Computed values

According to r2SCAN with HSE06 band edges, Ti vacancy in Mg2Ti3O8 in P63mc has a (0/−) charge transition level above the VBM of 1.82 eV, a (0/−) charge transition level below the CBM of 2.57 eV, a (3−/4−) charge transition level above the VBM of 2.12 eV and a (3−/4−) charge transition level below the CBM of 2.27 eV.
At the r²SCAN level, a neutral vacant Sr site (Va_Sr) in Sr5Ir3O12 in P-62m (site 3f at 0.28 0 0, Sr-rich) shows a formation energy before relaxation of 6.78 eV and a variation of the total magnetic moment of 0.1 Bohr magnetons.
At the r²SCAN level, a Ti2VIn(1 0 1) slab in P4/mmm (V-terminated, with Ti beneath) shows a work function Φ of 3.5 eV.
According to r²SCAN, an isolated Cr solute atom in Sc3Fe2Si3 in Cmcm (remark: it replaces Fe; with a chemical potential of -0.03 eV for the replaced atom) has a solution energy relative to the elemental solute of 0.32 eV.